Computed values

Rb$_{2}$Se$_{6}$TiU$_{2}$ in C2/m
functional: r2SCAN+rVV10
Rb 4p PDOS per atom integrated over occupied states: 6.0
normalized first moment of the occupied Rb 4p projected density of states about E$_{F}$: -12.08 eV
U 6d PDOS per atom integrated over occupied states: 2.3
U 5f PDOS per atom integrated over occupied states: 3.0
normalized first moment of the occupied U 5f projected density of states about E$_{F}$: -0.93 eV
Ti 3d PDOS per atom integrated over occupied states: 2.6

B$_{2}$Fe$_{5}$Ni$_{3}$Y$_{2}$ in P6mm
functional: DFT-r2SCAN
Y 4d PDOS per atom integrated over occupied states: 2.2
normalized first moment of the occupied Y 4d projected density of states about E$_{F}$: -2.69 eV
Fe 3d PDOS per atom integrated over occupied states: 6.7
normalized first moment of the occupied Fe 3d projected density of states about E$_{F}$: -2.69 eV
Ni 3d PDOS per atom integrated over occupied states: 8.8
normalized first moment of the occupied Ni 3d projected density of states about E$_{F}$: -2.48 eV

CsTlAgCl4 in Cmcm
functional: r2SCAN+rVV10
Cs 5p PDOS per atom integrated over occupied states: 6.0
normalized first moment of the occupied Cs 5p projected density of states about E$_{F}$: -6.78 eV
Tl 6s PDOS per atom integrated over occupied states: 2.0
normalized first moment of the occupied Tl 6s projected density of states about E$_{F}$: -3.71 eV
Tl 6p PDOS per atom integrated over occupied states: 0.7
Ag 4d PDOS per atom integrated over occupied states: 9.5

Ti2VSb in Ama2
functional: DFT-r2SCAN
Sb 5p PDOS per atom integrated over occupied states: 3.8
normalized first moment of the occupied Sb 5p projected density of states about E$_{F}$: -4.23 eV